First-principles data

| formula | space group | system | theory | remark | result |
|---|---|---|---|---|---|
| (001)Si/SiO<sub>2</sub> structure (model no. 3) | - | Si atom (bonded to 1 H at 1.48 Å and 3 Si at 2.32 to 2.33 Å; bonded to the added H; 2.0 Å into the Si from the interface) at a Si vacancy with added 2 H (charge 0; 3.4 Å into the Si from the interface) in a stack | HSE06 ΔSCF | atoms' shifts narrowly missed their lab check; one small model of the interface; the frozen core made Si's shifts 12% too large in test molecules | Si 2p core-level shift relative to the mean binding energy inside defect-free Si -0.15 eV |
| SiO<sub>2</sub>/4H-SiC(1-100) | - | Si atom (bonded to 4 O at 1.59 to 1.65 Å; 3.3 Å from the defect's centre; 2.0 Å into the amorphous SiO2 from the interface) at a Si dangling bond (backed by three C) (charge 0; spin moment 1 μB; 0.4 Å into the 4H-SiC from the interface) in a stack | HSE06 ΔSCF | atoms' shifts narrowly missed their lab check; one small model of the interface; the mean of any spin-split line; the frozen core made Si's shifts 12% too large in test molecules | change in the same atom's Si 2p binding energy on introducing the defect -0.02 eV |
| SiO<sub>2</sub> on (110)-oriented Si<sub>0.75</sub>Ge<sub>0.25</sub> strained to match the silicon lattice | - | Si atom (bonded to 1 O at 1.87 Å and 3 Si at 2.34 to 2.38 Å; 2.5 Å from the defect's centre; 0.8 Å into the Si0.75Ge0.25 from the interface) at interstitial H (charge +1; 1.2 Å into the amorphous SiO2 from the interface) in a stack | r²SCAN ΔSCF on HSE06 geometries | atoms' shifts narrowly missed their lab check; one small model of the interface; the frozen core made Si's shifts 12% too large in test molecules | change in the same atom's Si 2p binding energy on introducing the defect 0.71 eV |
| Si3N4 on the polar faces of Al0.25Ga0.75N | - | Si atom (bonded to 3 N at 1.71 to 1.75 Å; 1.8 Å from the defect's centre; 1.6 Å into the amorphous Si3N4 from the interface at the metal face (0001) of Al0.25Ga0.75N) at an N vacancy (charge +1; 1.2 Å into the amorphous Si3N4 from the interface at the metal face (0001) of Al0.25Ga0.75N) in a stack | r²SCAN ΔSCF on HSE06 geometries | atoms' shifts narrowly missed their lab check; one small model of the interface; the frozen core made Si's shifts 12% too large in test molecules | change in the same atom's Si 2p binding energy on introducing the defect 0.46 eV |
| SiO<sub>2</sub>/GaN (polar faces) | - | Si atom (bonded to 3 O at 1.57 to 1.67 Å and 1 N at 1.80 Å; 2.1 Å from the defect's centre; 1.1 Å into the amorphous SiO2 from the interface at the N face (000-1) of GaN) at an O vacancy (charge +2; 1.3 Å into the amorphous SiO2 from the interface at the N face (000-1) of GaN) in a stack | PBEsol ΔSCF on HSE06 geometries | atoms' shifts narrowly missed their lab check; one small model of the interface; includes a wider rearrangement of the stack; the frozen core made Si's shifts 12% too large in test molecules | change in the same atom's Si 2p binding energy on introducing the defect 1.26 eV; initial-state contribution to the Si 2p core-level shift relative to the same atom without the defect 1.34 eV; final-state (screening) contribution to the Si 2p binding energy shift relative to the same atom in the defect-free structure -0.08 eV |
| rhombohedral LaAlO3 | R-3c | N on O's site next to Si on Al's site, charge 0, atom: Si with 1 N at 1.79 Å and 5 O at 1.84 to 1.86 Å, part of the defect | PBEsol ΔSCF on r²SCAN geometries | such values missed their lab check; the frozen core may make Si's shifts 10 to 20% too large | Si 2p core-level binding energy shift relative to substitutional Si on the Al site in charge state +1 -0.55 eV |
| amorphous HfO<sub>2</sub>/amorphous SiO<sub>2</sub> stack sandwiched between TiN(001) electrodes with 1.7 additional oxygen atoms/nm² | - | Si atom (bonded to 3 O at 1.64 to 1.65 Å and 1 N at 1.67 Å; bonded to the added N; 3.6 Å into the amorphous SiO2 from the electrode's outer plane) at N on O's site (2.1 Å into the amorphous SiO2 from the electrode's outer plane) in a stack | PBEsol ΔSCF on r²SCAN geometries | atoms' shifts narrowly missed their lab check; one small model of the interface; the stack has a lower, rebuilt form; the frozen core made Si's shifts 12% too large in test molecules | change in the same atom's Si 2p binding energy on introducing the defect -0.83 eV; initial-state contribution to the Si 2p core-level shift relative to the same atom without the defect -0.57 eV; final-state (screening) contribution to the Si 2p binding energy shift relative to the same atom in the defect-free structure -0.26 eV |
| orthorhombic Hf<sub>0.5</sub>Zr<sub>0.5</sub>O<sub>2</sub>(100) film on an amorphous SiO<sub>2</sub> substrate | - | Si atom (bonded to 4 O at 1.58 to 1.69 Å; 6.6 Å from the defect's centre; 0.9 Å into the amorphous SiO2 from the interface) at an O vacancy with added H (charge +3; 1.4 Å into the amorphous SiO2 from the interface) in a stack | HSE06 ΔSCF | atoms' shifts narrowly missed their lab check; one small model of the interface; the alloy is an ordered stand-in; includes a wider rearrangement of the stack; atoms move off their sites; the passivant doesn't stay bonded at the defect; the frozen core made Si's shifts 12% too large in test molecules | change in the same atom's Si 2p binding energy on introducing the defect 0.79 eV |
| epitaxial Si on Si<sub>0.75</sub>Ge<sub>0.25</sub>(001) strained to the substrate lattice | - | Si atom (bonded to 3 Si at 2.35 to 2.37 Å and 1 Ge at 2.40 Å; 2.4 Å from the defect's centre; 7.6 Å into the Si0.75Ge0.25 from the other interface) at interstitial H (charge -1; 7.7 Å into the Si0.75Ge0.25 from the interface) in a stack | PBEsol ΔSCF on HSE06 geometries | atoms' shifts narrowly missed their lab check; one small model of the interface; the frozen core made Si's shifts 12% too large in test molecules | Si 2p core-level shift relative to the mean binding energy inside defect-free Si<sub>0.75</sub>Ge<sub>0.25</sub> -0.27 eV; initial-state contribution to the Si 2p core-level shift relative to the mean line position inside defect-free Si<sub>0.75</sub>Ge<sub>0.25</sub> -0.27 eV; screening contribution to the Si 2p core-level shift, referenced to the average inside the Si<sub>0.75</sub>Ge<sub>0.25</sub> without the defect 0.00 eV |
| sinoite (disilicon dinitride oxide) | - | missing N atom, charge +3, atom: Si with 2 O at 1.59 to 1.93 Å, 2 N at 1.68 to 1.70 Å and 1 Si at 2.45 Å, 2.7 Å from the defect | r²SCAN ΔSCF | such values missed their lab check; metastable, as the same atoms form a lower defect; a lower, rearranged state exists; the frozen core may make Si's shifts 10 to 20% too large | Si 2p core-level shift relative to the perfect crystal 2.56 eV; Si 2p BE shift due to initial-state effects, relative to the perfect lattice 2.56 eV; screening contribution to the Si 2p binding-energy shift with respect to the pristine crystal 0.00 eV |
| amorphous Al<sub>2</sub>O<sub>3</sub> film on amorphous SiO<sub>2</sub> | - | Si atom (bonded to 1 H at 1.46 Å and 3 O at 1.59 to 1.69 Å; bonded to the added H; 0.1 Å into the amorphous Al2O3 from the interface) at an O vacancy with added 2 H (charge +2; 0.4 Å into the amorphous Al2O3 from the interface) in a stack | HSE06 ΔSCF | atoms' shifts narrowly missed their lab check; one small model of the interface; includes a wider rearrangement of the stack; the frozen core made Si's shifts 12% too large in test molecules; includes this model's interface dipole | ΔE<sub>B</sub>(Si 2p) referenced to the average line position inside the a-SiO<sub>2</sub> layer without the defect 0.37 eV |
| beta-Si3N4 | P63/m | Hf on Si's site next to a vacancy of N, charge -3, on the N site with 3 Si at 1.73 to 1.74 Å, atom: Si with 3 N at 1.82 to 1.84 Å, 1.6 Å from the defect | HSE06 ΔSCF on r²SCAN geometries | such values missed their lab check; the frozen core may make Si's shifts 10 to 20% too large | Si 2p core-level shift relative to the perfect crystal -3.39 eV |
| HfO2/SiO2 on Si0.75Ge0.25(001) strained to Si | - | Si atom (bonded to 1 O at 1.65 Å, 1 Br at 2.25 Å, 1 Si at 2.31 Å and 1 Ge at 2.32 Å; bonded to the added Br; 0.8 Å into the Si0.75Ge0.25 from the Si0.75Ge0.25/SiO2 interface at the channel's upper face) at a Si dangling bond (backed by one Ge, one O and one Si) with added Br (charge 0; 0.2 Å into the Si0.75Ge0.25 from the Si0.75Ge0.25/SiO2 interface at the channel's upper face) in a stack | PBEsol ΔSCF on HSE06 geometries | atoms' shifts narrowly missed their lab check; one small model of the interface; the alloy is an ordered stand-in; the frozen core made Si's shifts 12% too large in test molecules | change in the same atom's Si 2p binding energy on introducing the defect 0.56 eV; initial-state contribution to the Si 2p core-level shift relative to the same atom without the defect 0.70 eV; final-state (screening) contribution to the Si 2p binding energy shift relative to the same atom in the defect-free structure -0.14 eV |
| Si<sub>4</sub>O<sub>5</sub>N<sub>2</sub> on (001)-oriented Si | - | Si atom (bonded to 2 N at 1.80 to 1.88 Å and 2 Si at 2.40 to 2.51 Å; 1.6 Å from the defect's centre; 1.5 Å into the amorphous Si4O5N2 from the interface) at an N vacancy (charge 0; spin moment 1 μB; 1.6 Å into the amorphous Si4O5N2 from the interface) in a stack | PBEsol ΔSCF on HSE06 geometries | atoms' shifts narrowly missed their lab check; one small model of the interface; the mean of any spin-split line; the carrier is trapped on other atoms nearby; the frozen core made Si's shifts 12% too large in test molecules; includes this model's interface dipole | Si 2p core-level shift relative to the mean binding energy inside defect-free Si 2.08 eV |
| orthorhombic HfO<sub>2</sub>(100) film on an amorphous SiO<sub>2</sub> substrate | - | Si atom (bonded to 4 O at 1.60 to 1.65 Å; 3.1 Å from the defect's centre; 1.7 Å into the amorphous SiO2 from the interface) at interstitial H (charge -1; 1.1 Å into the orthorhombic HfO2 from the interface) in a stack | r²SCAN ΔSCF on HSE06 geometries | atoms' shifts narrowly missed their lab check; one small model of the interface; the frozen core made Si's shifts 12% too large in test molecules | ΔE<sub>B</sub>(Si 2p) referenced to the average line position inside the a-SiO<sub>2</sub> layer without the defect -1.10 eV |
| 4H-silicon carbide | - | complex formed by a N atom occupying a C lattice site and antisite Si on the C sublattice, 4H polytype, charge -1, on the C site with 4 Si at 1.89 Å and the C site with 4 Si at 1.88 to 1.90 Å, atom: Si with 4 Si at 2.16 to 2.21 Å, part of the defect | HSE06 ΔSCF on r²SCAN geometries | such values missed their lab check; the frozen core may make Si's shifts 10 to 20% too large | ΔE<sub>B</sub>(Si 2p) relative to the perfect-crystal Si site average -3.41 eV |